DFT results

MgCdGa4S8 (space group P-4) | r2SCANh | average volume per atom: 22.5 Å³/atom
As1 Mg1 P1 Sn1 (space group I212121, #24) | hybrid DFT (HSE06) | calculated electronic band gap: 1.72 eV
Cs3 Er1 Te3 (space group C2/m, #12) | hybrid DFT (HSE06) | heat of formation: -1.38 eV per atom
Mg4TeSe3 (space group R3m), (11-20) surface | DFT (r2SCAN) | ionization energy: 5.90 eV